Computed values

Within DFT (r2SCAN), triclinic Be2SnSiSbAs3 (space group P1, No. 1) is found to have a bulk elastic modulus of 70 GPa.